PET-OMat-S (machine-learned potential) predicts that Zr2NbHfSi4 (Pm) has a formation enthalpy of -0.8 eV per atom. r²SCAN gives WZr3Si2Ge2 (Pm) a formation enthalpy of -0.5 eV per atom. r²SCAN gives Sn2CGe (P-6m2) (remark: doubtful: it includes the strain energy of another functional's geometry) a formation enthalpy of 1.4 eV per atom. PBE+D3 predicts that Al2Ga2PAs3 (Cm) (remark: doubtful: it includes the strain energy of another functional's geometry) has a formation enthalpy of -0.4 eV per atom. PBE gives CsNiFeAs2 (I-4m2) a formation enthalpy of -0.4 eV per atom. PBEsol gives Na3Bi (sodium bismuthide) (Fm-3m) a formation enthalpy of -0.4 eV per atom. When Na3Bi (P63/mmc) is measured, the formation enthalpy is -191 kJ/mol, or -0.494 eV/atom. PBE+U gives PtFeBO4 (Pnma) a formation enthalpy of -1.7 eV per atom. PET-OMAD-S (machine-learned potential) predicts that Ga6P5As (Cm) has a formation enthalpy of -0.4 eV per atom. SevenNet-l3i5 (machine-learned potential) predicts that ZnGeO2 (Cmc21) has a formation enthalpy of -1.1 eV per atom. PBE gives HfV2Nb2N5 (I4mm) (remark: doubtful: it includes the strain energy of another functional's geometry) a formation enthalpy of -1.1 eV per atom. PET-OMat-S (machine-learned potential) gives Mg2NbTe2 (P63/mmc) (remark: doubtful: it includes the strain energy of another functional's geometry) a formation enthalpy of 0.3 eV per atom. optB88-vdW predicts that Cu2Cd3Sn3O8 (P4mm) (remark: doubtful: it includes the strain energy of another functional's geometry) has a formation enthalpy of -1.0 eV per atom. optB88-vdW predicts that ordered Hg0.5Zn0.5Se (P3m1) (remark: doubtful: it includes the strain energy of another functional's geometry) has a formation enthalpy of -0.4 eV per atom. LDA gives SiC (silicon carbide) (P3m1) a formation enthalpy of 0.5 eV per atom. Experiment gives SiC (3C, F-43m) a formation enthalpy of -62.7 kJ/mol, or -0.325 eV/atom (298 K). PBE gives LaLuAl2O6 (P4/mmm) a formation enthalpy of -3.2 eV per atom. SCAN predicts that WTiC2 (P-6m2) (remark: doubtful: it includes the strain energy of another functional's geometry) has a formation enthalpy of -0.4 eV per atom.